Calculated properties

compound, space group, theory, result
monoclinic Li₇FeN₄ (lithium iron nitride), No. 11, r²SCAN, minimum Fe–N interatomic distance 1.77 angstrom; minimum Li–N interatomic distance 2.00 angstrom
tetragonal Y-Pt-In compound YPt₂In₂, No. 129, r²SCAN, minimum Pt–In interatomic distance 2.61 angstrom; minimum Y–Pt interatomic distance 3.12 angstrom
YFe2C2, Fddd, r²SCAN, minimum Fe–C interatomic distance 1.88 angstrom; minimum Y–C interatomic distance 2.62 angstrom
Tl2NpF6, P42/mnm, r2SCAN+U, minimum Np–F interatomic distance 2.17 angstrom; minimum Tl–F interatomic distance 2.67 angstrom
ScCrF5, P21/c, r2SCAN+U, minimum Cr–F interatomic distance 1.95 angstrom; minimum Sc–F interatomic distance 1.98 angstrom
YFeNi2, R-3m, r²SCAN, minimum Fe–Ni interatomic distance 2.43 angstrom; minimum Y–Ni interatomic distance 2.88 angstrom; minimum Y–Fe interatomic distance 2.94 angstrom
orthorhombic Au-Pd-Al compound Au₂PdAl, No. 69, r²SCAN, minimum Pd–Al interatomic distance 2.50 angstrom; minimum Au–Al interatomic distance 2.61 angstrom
La2AgAuGe2, P3m1, r²SCAN, minimum Ag–Ge interatomic distance 2.63 angstrom; minimum Au–Ge interatomic distance 2.63 angstrom; minimum La–Ge interatomic distance 3.17 angstrom
monoclinic Ca₄AcO₁₀B₃, No. 8, r²SCAN, minimum B–O interatomic distance 1.37 angstrom; minimum Ca–O interatomic distance 2.27 angstrom; minimum Ac–O interatomic distance 2.38 angstrom
orthorhombic Ca₆ZnSi₂ (calcium zinc silicide), No. 71, r²SCAN, shortest Si–Si distance 2.41 angstrom; minimum Ca–Si interatomic distance 2.99 angstrom; minimum Ca–Zn interatomic distance 3.25 angstrom
In2AlCrS6, C2/c, r²SCAN, minimum Al–S interatomic distance 2.39 angstrom; minimum Cr–S interatomic distance 2.40 angstrom; minimum In–S interatomic distance 2.43 angstrom
tetragonal Rb₂CaCrCl₆ (rubidium calcium chromium chloride), No. 139, r2SCAN+U+rVV10, minimum Cr–Cl interatomic distance 2.40 angstrom; minimum Ca–Cl interatomic distance 2.65 angstrom; minimum Rb–Cl interatomic distance 3.59 angstrom